crystal	space group	case	functional	remark	anisotropic ¹⁹³Ir hyperfine constant b (A∥ = a + 2b) [MHz]
wurtzite AlN	P6$_{3}$mc, #186	Ir atom occupying an Al lattice site, charge -2, spin 1, about C3v symmetry, nucleus: Ir with 4 N at 2.03 to 2.25 Å, part of the defect and with the most spin	PBEsol on HSE06 geometries	transition-metal guests' couplings missed their lab check; the orbital term is left out, and may be large; the isotropic part lacks core polarization	-4.43
α-quartz SiO2	P3221	interstitial Ir, charge +2, spin 1/2, about C1 symmetry, nucleus: Ir with 5 O at 2.01 to 2.47 Å, part of the defect and with the most spin	PBEsol on HSE06 geometries	transition-metal guests' couplings missed their lab check; the orbital term is left out, and may be large; the isotropic part lacks core polarization	19.0
β-Ga2O3	C2/m	Ir on Ga's site, charge +2, spin 1, on the Ga site with 6 O at a mean 2.00 Å, about Cs symmetry, nucleus: Ir with 6 O at 1.91 to 2.01 Å, part of the defect and with the most spin	r²SCAN on HSE06 geometries	transition-metal guests' couplings missed their lab check; the orbital term is left out, and may be large; the isotropic part lacks core polarization; in a test radical the isotropic part was over 25% off the all-electron value	9.07
4H-SiC	-	Ir atom occupying a Si lattice site, 4H polytype, charge 0, spin 1/2, on the hexagonal site of Si, about Cs symmetry, nucleus: Ir with 4 C at 1.99 to 2.05 Å, part of the defect and with the most spin	r²SCAN on HSE06 geometries	transition-metal guests' couplings missed their lab check; the orbital term is left out, and may be large; the isotropic part lacks core polarization; in a test radical the isotropic part was over 25% off the all-electron value	26.3